Calculated properties

At the PET-OMAD-S (machine-learned potential) level, In2Ga2SeTe3 (Fmm2) (+1.2% biaxial strain in the (001) plane) (remark: without LO-TO splitting) shows an ω_max(Γ) of 232 cm-1.
According to PET-MAD-S 1.6 (machine-learned potential), SbGa3N4 (Pm) (remark: without LO-TO splitting) has an ω_max(Γ) of 760 cm-1.
According to PBE, LiAgClBr (P4/mmm) (+2.4% biaxial strain in the (100) plane, other dimensions held) (remark: without LO-TO splitting) has an ω_max(Γ) of 134 cm-1.
At the LDA level, TiSiS4 (P-4m2) (remark: without LO-TO splitting) shows an ω_max(Γ) of 625 cm-1.
According to SevenNet-l3i5 (machine-learned potential), CsCl-type ScRu (remark: without LO-TO splitting) has an ω_max(Γ) of 174 cm-1.
According to MACE-MPA-0 (machine-learned potential), In2GaAlO6 (indium gallium aluminum oxide) (Cm) (remark: without LO-TO splitting) has an ω_max(Γ) of 723 cm-1.
According to AM05, KMgAs (potassium magnesium arsenide) (P4/nmm) (remark: without LO-TO splitting) has an ω_max(Γ) of 299 cm-1.
At the PET-MAD-S 1.6 (machine-learned potential) level, Nb3Mo3PtAl intermetallic (Pmm2) (remark: without LO-TO splitting) shows an ω_max(Γ) of 321 cm-1.